Calculated properties

Crystal & Symmetry & Method & First-order pressure coefficient of the electronic gap [meV/GPa] & Theoretical volume deformation potential of the band gap a$_V$ [eV] & Theoretical direct-gap volume deformation potential a$_V$ [eV] & Modulus of hydrostatic compression [GPa] \\
\hline
BiGeF$_7$ & P2$_1$, no. 4 & r2SCAN meta-GGA & 23.6 & -0.92 & -0.78 & 38.9 \\